Calculated properties

AlN, layered hexagonal, buckling suppressed by constraint, cation-site dopants Mg (16.7%) and Si (16.7%), epitaxially strained to the (0001) plane of the wurtzite phase at +1% biaxial strain, single Al32Mg8Si8N48 SQS | GGA-PBEsol (remark: not checked against measurements) | total energy relative to the wurtzite-structure film: 327.7 meV per formula unit
GaN, layered hexagonal, buckling suppressed by constraint, cation-site dopants Ca (16.7%) and Si (16.7%), epitaxially strained to the (0001) plane of the wurtzite phase at -2% biaxial strain, single Ga32Ca8Si8N48 SQS | HSE06 on r²SCAN+rVV10 geometries (remark: not checked against measurements) | total energy relative to the wurtzite-structure film: 522.2 meV per formula unit
AlN, layered hexagonal, buckling suppressed by constraint, cation-site dopants Mg (8.33%) and Si (8.33%), epitaxially strained to the (0001) plane of the wurtzite phase at +1% biaxial strain, single Al40Mg4Si4N48 SQS | r²SCAN (remark: not checked against measurements) | total energy relative to the wurtzite-structure film: 353.7 meV per formula unit
AlN, layered hexagonal, buckling suppressed by constraint, cation-site dopants Ca (16.7%) and Si (16.7%), epitaxially strained to the (0001) plane of the wurtzite phase at -2% biaxial strain, single Al32Ca8Si8N48 SQS | GGA-PBEsol (remark: not checked against measurements) | total energy relative to the wurtzite-structure film: 538.2 meV per formula unit